crystal; symmetry; system; functional; result
triclinic Mg₂Co₃O₈; P1̄, no. 2; (011) facet, top layer O, then O and MgCo; r²SCAN+U; shift of the outer O atoms toward the vacuum, relative to the slab midplane 0.07 Å
CaZn2Si2; I4/mmm; neutral Si vacancy, Si-rich; r2SCAN meta-GGA; formation energy 0.7 eV
monoclinic Ag₂ZnF₅; Cc, no. 9; (001) facet, top layer F, then Zn and, on the other side, top layer Ag, then F; r2SCAN meta-GGA; "mean E_surf 0.40 J m-2; mean tensile surface stress τ (in-plane average) 0.0 N/m"
Sr2YSbO6; P21/c; (001) surface, ending in 2 O over YSb, from the bulk band edges; r2SCAN meta-GGA; ionisation energy 5.8 eV
Ta0.25Nb0.75ON; P21/c; random alloy; r2SCAN meta-GGA; "energy of mixing 0.1 meV/atom; interaction parameter Ω 0.001 eV per shared site; volumetric mass density 7.49 g cm⁻³; V/V_Vegard − 1 0.0 %"
tetragonal La₃Si₆N₁₁; P4bm, no. 100; (111) facet, top layer La, then 2 N, from the bulk band edges; r2SCAN meta-GGA; ionisation energy 3.7 eV
TiₓZr₁₋ₓC (x = 0.233); Fm3̄m, no. 225; random alloy; r2SCAN meta-GGA; average volume per atom 12 Å³/atom
trigonal GeO₂ (germanium oxide); P3₁21, no. 152; hafnium diffusing interstitially, α-quartz, charge state +4; r2SCAN meta-GGA; "[0 0 1] migration barrier 1.11 eV; 3D migration energy Em (upper bound) 1.65 eV"